We ran r2SCAN+rVV10 on Sb$_{2}$Se$_{7}$V (space group #2) and found that its formation enthalpy is -0.36 eV/atom.

We ran r2SCAN on CaMn2As2 (space group P-3m1) and found that its formation enthalpy is -0.92 eV/atom.

We ran r2SCAN on MgO$_{3}$Tc (space group #161) and found that its formation enthalpy is -2.18 eV/atom.

When AlBe$_{2}$N$_{4}$P (space group #31) is calculated with r2SCAN+rVV10, the formation enthalpy is -1.36 eV/atom.

We ran r2SCAN+rVV10 on Mn2SBr2 (space group R3m) and found that its formation enthalpy is -1.16 eV/atom.

We ran r2SCAN on Co$_{3}$Mn$_{2}$ (space group #166) and found that its formation enthalpy is -0.12 eV/atom.

When Nb$_{2}$SbTi$_{3}$ (space group #25) is calculated with r2SCAN, the formation enthalpy is -0.28 eV/atom.

We ran r2SCAN on Ba$_{2}$O$_{3}$Sn (space group #173) and found that its formation enthalpy is -2.34 eV/atom.

When TcMn2B (space group I-4) is calculated with r2SCAN, the formation enthalpy is -0.21 eV/atom.

When CaO$_{2}$Si (space group #4) is calculated with r2SCAN, the formation enthalpy is -2.81 eV/atom.

We ran r2SCAN+U on GaIn$_{2}$MnO$_{6}$ (space group #187) and found that its formation enthalpy is -2.01 eV/atom.

When CaCr6Sn (space group Pmma) is calculated with r2SCAN, the formation enthalpy is -0.06 eV/atom.